Simulation summary

We ran DFT (r2SCAN) on Mn at the bcc Mo Σ13 (431)[-111] symmetric tilt boundary (solute on the Mo site 1.7 Å away from the interface plane, boundary area of 1.01 nm² per solute atom) (remark: this method missed its lab check) and found that its segregation energy from a substitutional site in bulk Mo (negative if bound) is -0.04 eV.
When interfacial Bi at coincident Mo(110)/TiN(001) (0.84 nm² of interface per solute atom, surface cell ratio 12:10, relative rotation 26.2°, residual TiN strain -1.9% / -4.1%) is calculated with RPBE (remark: not checked against measurements; an idealized interface, with no sites tried inside the TiN), the segregation energy from a substitutional site in bulk Mo (negative if bound) (most stable site) is -1.23 eV.